First-principles data

According to ωB97X-D3(BJ), the transition state of the gas-phase protolysis Cu(P(CH3)3)Cp + CH3OH → Cu(P(CH3)3)(CH3O) + CpH (on the S = 0 spin surface) has a bond-breaking Cu···C distance of 2.48 Å, a Cu-C Mayer bond order (breaking bond) of 0.37, a bond-breaking H···O distance of 1.39 Å, a H-O Mayer bond order (breaking bond) of 0.27, a Cu-O distance (forming bond) of 1.90 Å and a Mayer bond order of the incipient Cu···O bond of 0.58.

According to LDA + Kubo-Greenwood on PBEsol geometries, amorphous Ru35Zr65 (a-Ru35Zr65) (static configuration from a melt quench) (remark: the same calculation in r2SCAN missed its lab check on glasses; not fully relaxed; a learned potential made the glass) has a residual electrical resistivity ρ_res of 137 μΩ cm.

At the ωB97M-V//r²SCAN+rVV10 level, the reaction Hf* + 4 F* + H2(g) → Hf vacancy + HfHF3(g) + HF(g) at a top Hf atom (originally bonded to 6 F; already out on the surface, 6.3 Å from its lattice site) on fluorinated monoclinic HfO2(-111) surface at a F coverage of 18.3 nm⁻² (with surface reconstruction, 1.31 nm² surface cell) (remark: r2SCAN+rVV10 missed its lab check on which materials etch; the surface has many rebuilt forms, and lower ones may exist; the surface is metastable, as it has a lower form) shows a ΔE_overall per atom removed of 4.59 eV.

At the ωB97M-V/SMD//B3LYP-D4 with 12 explicit outer waters level, the aqueous [Bi(H3SiO4)2(H2O)3]⁺ ion (roughly square pyramidal, singlet, ligand bound by 2 O, protonated at O ×6; ligand, in any protonation state: silicate) (remark: a structure keeps a stray imaginary mode) shows a total charge on the outer waters from IAO population analysis of 0.50 e.